First-principles data

compound & space group & functional & result \\
\hline
BaPt$_2$S$_4$ & P2$_1$/m & r2SCAN meta-GGA & rms displacement of Ba along the a axis at 298 K 0.123 Å; r.m.s. amplitude of vibration of barium parallel to the b axis at 298 K 0.130 Å; rms displacement of Ba along c at 298 K 0.107 Å; rms displacement of Pt along the a axis at 298 K 0.076 Å; r.m.s. amplitude of vibration of platinum parallel to the b axis at 298 K 0.077 Å; rms displacement of Pt along c at 298 K 0.098 Å \\
CaLa2TiO6 & P21/c & r2SCAN meta-GGA & rms displacement of Ca along the a axis at 298 K 0.071 Å; r.m.s. amplitude of vibration of calcium parallel to the b axis at 298 K 0.070 Å; rms displacement of Ca along c at 298 K 0.073 Å; rms displacement of La along the a axis at 298 K 0.080 Å; r.m.s. amplitude of vibration of lanthanum parallel to the b axis at 298 K 0.076 Å; rms displacement of La along c at 298 K 0.080 Å \\
SrLaCuS$_3$ & Pnma & r2SCAN meta-GGA & rms displacement of Cu along the a axis at 298 K 0.105 Å; r.m.s. amplitude of vibration of copper parallel to the b axis at 298 K 0.118 Å; rms displacement of Cu along c at 298 K 0.113 Å; rms displacement of S along the a axis at 298 K 0.088 Å; r.m.s. amplitude of vibration of sulfur parallel to the b axis at 298 K 0.089 Å; rms displacement of S along c at 298 K 0.090 Å \\
CuBSe2 & Pna21 & r2SCAN meta-GGA & rms displacement of Se along the a axis at 298 K 0.076 Å; r.m.s. amplitude of vibration of selenium parallel to the b axis at 298 K 0.073 Å; rms displacement of Se along c at 298 K 0.071 Å \\
CuZn$_2$MnSe$_4$ & I-42m & r2SCAN meta-GGA & rms displacement of Cu along c at 298 K 0.116 Å; rms displacement of Cu perpendicular to c at 298 K 0.133 Å; rms displacement of Zn along c at 298 K 0.123 Å; rms displacement of Zn perpendicular to c at 298 K 0.122 Å; rms displacement of Mn along c at 298 K 0.109 Å; rms displacement of Mn perpendicular to c at 298 K 0.121 Å \\
La2FeGeO6 & P-1 & r²SCAN+U & rms displacement of Ge along the a axis at 298 K 0.058 Å; r.m.s. amplitude of vibration of germanium parallel to the b axis at 298 K 0.058 Å; rms displacement of Ge along c at 298 K 0.059 Å; rms displacement of O along the a axis at 298 K 0.099 Å; r.m.s. amplitude of vibration of oxygen parallel to the b axis at 298 K 0.098 Å; rms displacement of O along c at 298 K 0.100 Å \\
NdCrOS$_2$ & C2/m & r2SCAN meta-GGA & rms displacement of O along the a axis at 298 K 0.069 Å; r.m.s. amplitude of vibration of oxygen parallel to the b axis at 298 K 0.076 Å; rms displacement of O along c at 298 K 0.078 Å; rms displacement of S along the a axis at 298 K 0.079 Å; r.m.s. amplitude of vibration of sulfur parallel to the b axis at 298 K 0.071 Å; rms displacement of S along c at 298 K 0.073 Å \\
CaPdP$_2$O$_7$ & Imma & r2SCAN meta-GGA & rms displacement of Ca along the a axis at 298 K 0.110 Å; r.m.s. amplitude of vibration of calcium parallel to the b axis at 298 K 0.092 Å; rms displacement of Ca along c at 298 K 0.083 Å; rms displacement of Pd along the a axis at 298 K 0.076 Å; r.m.s. amplitude of vibration of palladium parallel to the b axis at 298 K 0.077 Å; rms displacement of Pd along c at 298 K 0.076 Å \\
CuAl3P2Se2 & P-4m2 & r2SCAN meta-GGA & rms displacement of Cu along c at 298 K 0.128 Å; rms displacement of Cu perpendicular to c at 298 K 0.127 Å; rms displacement of Al along c at 298 K 0.090 Å; rms displacement of Al perpendicular to c at 298 K 0.087 Å; rms displacement of P along c at 298 K 0.084 Å; rms displacement of P perpendicular to c at 298 K 0.081 Å \\
SrCaCo(PO$_4$)$_2$ & P-1 & r²SCAN+U & rms displacement of O along the a axis at 298 K 0.104 Å; r.m.s. amplitude of vibration of oxygen parallel to the b axis at 298 K 0.098 Å; rms displacement of O along c at 298 K 0.098 Å \\
BiVO(PO4) & P-1 & r²SCAN+U & rms displacement of Bi along the a axis at 298 K 0.079 Å; r.m.s. amplitude of vibration of bismuth parallel to the b axis at 298 K 0.069 Å; rms displacement of Bi along c at 298 K 0.085 Å; rms displacement of V along the a axis at 298 K 0.070 Å; r.m.s. amplitude of vibration of vanadium parallel to the b axis at 298 K 0.075 Å; rms displacement of V along c at 298 K 0.076 Å \\
Ca$_2$LaTaO$_6$ & Pc & r2SCAN meta-GGA & rms displacement of Ta along the a axis at 298 K 0.061 Å; r.m.s. amplitude of vibration of tantalum parallel to the b axis at 298 K 0.060 Å; rms displacement of Ta along c at 298 K 0.062 Å; rms displacement of O along the a axis at 298 K 0.092 Å; r.m.s. amplitude of vibration of oxygen parallel to the b axis at 298 K 0.091 Å; rms displacement of O along c at 298 K 0.099 Å \\
YbCdSn & P-62m & r2SCAN meta-GGA & rms displacement of Yb along c at 298 K 0.101 Å; rms displacement of Yb perpendicular to c at 298 K 0.108 Å; rms displacement of Cd along c at 298 K 0.128 Å; rms displacement of Cd perpendicular to c at 298 K 0.113 Å; rms displacement of Sn along c at 298 K 0.095 Å; rms displacement of Sn perpendicular to c at 298 K 0.101 Å \\
BaTiN2 & P4/nmm & r2SCAN meta-GGA & rms displacement of Ba along c at 298 K 0.092 Å; rms displacement of Ba perpendicular to c at 298 K 0.084 Å; rms displacement of Ti along c at 298 K 0.064 Å; rms displacement of Ti perpendicular to c at 298 K 0.063 Å; rms displacement of N along c at 298 K 0.091 Å; rms displacement of N perpendicular to c at 298 K 0.082 Å \\
Ba$_2$TaO$_4$ & I4/mmm & r2SCAN meta-GGA & rms displacement of Ba along c at 298 K 0.078 Å; rms displacement of Ba perpendicular to c at 298 K 0.084 Å; rms displacement of Ta along c at 298 K 0.062 Å; rms displacement of Ta perpendicular to c at 298 K 0.054 Å; rms displacement of O along c at 298 K 0.084 Å; rms displacement of O perpendicular to c at 298 K 0.088 Å \\
Sr3CoON2 & P4/mmm & r2SCAN meta-GGA & rms displacement of Sr along c at 298 K 0.079 Å; rms displacement of Sr perpendicular to c at 298 K 0.083 Å; rms displacement of Co along c at 298 K 0.073 Å; rms displacement of Co perpendicular to c at 298 K 0.090 Å; rms displacement of O along c at 298 K 0.085 Å; rms displacement of O perpendicular to c at 298 K 0.104 Å \\
ZnIrTeO$_6$ & P-31c & r2SCAN meta-GGA & rms displacement of O along c at 298 K 0.080 Å; rms displacement of O perpendicular to c at 298 K 0.074 Å \\
lithium tetrahydroxyborate & Pbca & r2SCAN meta-GGA & rms displacement of Li along the a axis at 298 K 0.123 Å; r.m.s. amplitude of vibration of lithium parallel to the b axis at 298 K 0.119 Å; rms displacement of Li along c at 298 K 0.113 Å; rms displacement of H along the a axis at 298 K 0.148 Å; r.m.s. amplitude of vibration of hydrogen parallel to the b axis at 298 K 0.164 Å; rms displacement of H along c at 298 K 0.159 Å \\
Ag$_2$MnSnS$_4$ & I-4 & r2SCAN meta-GGA & rms displacement of S along c at 298 K 0.138 Å; rms displacement of S perpendicular to c at 298 K 0.129 Å \\
BaSrMg2Si2 & P4mm & r2SCAN meta-GGA & rms displacement of Ba along c at 298 K 0.101 Å; rms displacement of Ba perpendicular to c at 298 K 0.102 Å; rms displacement of Sr along c at 298 K 0.116 Å; rms displacement of Sr perpendicular to c at 298 K 0.110 Å; rms displacement of Mg along c at 298 K 0.104 Å; rms displacement of Mg perpendicular to c at 298 K 0.099 Å \\
NbMnSi & P-62m & r2SCAN meta-GGA & rms displacement of Nb along c at 298 K 0.056 Å; rms displacement of Nb perpendicular to c at 298 K 0.057 Å; rms displacement of Mn along c at 298 K 0.069 Å; rms displacement of Mn perpendicular to c at 298 K 0.060 Å; rms displacement of Si along c at 298 K 0.061 Å; rms displacement of Si perpendicular to c at 298 K 0.064 Å \\
Y6WO12 & R-3 & r2SCAN meta-GGA & rms displacement of Y along c at 298 K 0.065 Å; rms displacement of Y perpendicular to c at 298 K 0.068 Å; rms displacement of W along c at 298 K 0.056 Å; rms displacement of W perpendicular to c at 298 K 0.055 Å; rms displacement of O along c at 298 K 0.077 Å; rms displacement of O perpendicular to c at 298 K 0.080 Å \\
CaMg3(CO3)4 & R32 & r2SCAN meta-GGA & rms displacement of O along c at 298 K 0.118 Å; rms displacement of O perpendicular to c at 298 K 0.094 Å \\
YBi2O4Cl & P4/mmm & r2SCAN meta-GGA & rms displacement of Cl along c at 298 K 0.137 Å; rms displacement of Cl perpendicular to c at 298 K 0.129 Å \\
CeHf$_3$O$_8$ & P1 & r2SCAN meta-GGA & rms displacement of Ce along the a axis at 298 K 0.056 Å; r.m.s. amplitude of vibration of cerium parallel to the b axis at 298 K 0.059 Å; rms displacement of Ce along c at 298 K 0.060 Å; rms displacement of Hf along the a axis at 298 K 0.057 Å; r.m.s. amplitude of vibration of hafnium parallel to the b axis at 298 K 0.057 Å; rms displacement of Hf along c at 298 K 0.056 Å \\
LaErO3 & Pnma & r2SCAN meta-GGA & rms displacement of O along the a axis at 298 K 0.094 Å; r.m.s. amplitude of vibration of oxygen parallel to the b axis at 298 K 0.107 Å; rms displacement of O along c at 298 K 0.094 Å \\
Ca$_{11}$Fe$_2$N$_{10}$ & Cm & r2SCAN meta-GGA & rms displacement of Ca along the a axis at 298 K 0.092 Å; r.m.s. amplitude of vibration of calcium parallel to the b axis at 298 K 0.097 Å; rms displacement of Ca along c at 298 K 0.093 Å; rms displacement of Fe along the a axis at 298 K 0.077 Å; r.m.s. amplitude of vibration of iron parallel to the b axis at 298 K 0.071 Å; rms displacement of Fe along c at 298 K 0.079 Å \\
AgGaGeSe$_4$ & I-4 & r²SCAN+rVV10 & rms displacement of Ag along c at 298 K 0.150 Å; rms displacement of Ag perpendicular to c at 298 K 0.150 Å; rms displacement of Ga along c at 298 K 0.106 Å; rms displacement of Ga perpendicular to c at 298 K 0.118 Å; rms displacement of Ge along c at 298 K 0.100 Å; rms displacement of Ge perpendicular to c at 298 K 0.101 Å \\
InVO(PO$_4$) & P-1 & r²SCAN+U & rms displacement of P along the a axis at 298 K 0.064 Å; r.m.s. amplitude of vibration of phosphorus parallel to the b axis at 298 K 0.058 Å; rms displacement of P along c at 298 K 0.061 Å; rms displacement of O along the a axis at 298 K 0.080 Å; r.m.s. amplitude of vibration of oxygen parallel to the b axis at 298 K 0.079 Å; rms displacement of O along c at 298 K 0.080 Å \\
Cu$_3$ScO$_6$ & Cmmm & r2SCAN meta-GGA & rms displacement of Cu along the a axis at 298 K 0.057 Å; r.m.s. amplitude of vibration of copper parallel to the b axis at 298 K 0.057 Å; rms displacement of Cu along c at 298 K 0.067 Å; rms displacement of Sc along the a axis at 298 K 0.140 Å; r.m.s. amplitude of vibration of scandium parallel to the b axis at 298 K 0.071 Å; rms displacement of Sc along c at 298 K 0.059 Å \\
KYCu$_2$O$_4$ & P4/mmm & r2SCAN meta-GGA & rms displacement of O along c at 298 K 0.103 Å; rms displacement of O perpendicular to c at 298 K 0.073 Å \\
MgV2O6 & C2/m & r2SCAN meta-GGA & rms displacement of O along the a axis at 298 K 0.120 Å; r.m.s. amplitude of vibration of oxygen parallel to the b axis at 298 K 0.100 Å; rms displacement of O along c at 298 K 0.098 Å \\